Computed values

[LDA] (041) PaNi2OsBe2 surface (space group Cmmm), NSP calculation: electron work function = 4.5 eV
[r2SCAN+rVV10 with HSE06 band edges] fluorite-type CaF2 (110)/Hf (0001) interface: φBn = 2.84 eV
[r2SCAN+rVV10] F-43m LiZnN(110) on Ia-3 Sc2O3(110): separation work = 2.46 J m-2, shortest interatomic distance across the interface = 1.88 angstrom, interface dipole = 0.379 eV
[r2SCAN] Ti5B6 (space group Cmmm): crystallographic density Dx = 4.59 g/cm^3, decomposition energy (negative if stable) = 3 meV/atom, cohesive energy of the solid = 6.46 eV per atom, DOS(EF) = 0.36 per eV per atom